With r2SCAN+rVV10, we obtain for PbSnS2 (Pmc2_1) a theoretical density of 6.42 g/cm^3, an energy relative to the most stable decomposition products of -2 meV per atom and a cohesive energy of 3.78 eV/atom. Experiment gives PbSnS2 (teallite, Pnma) a density of 6.36 g/cm³ (measured on mineral).
Calculations on YRhN2 (R-3m) with r²SCAN yield a theoretical density of 7.94 g/cm^3, an energy relative to the most stable decomposition products of 127 meV per atom and a cohesive energy of 5.64 eV/atom.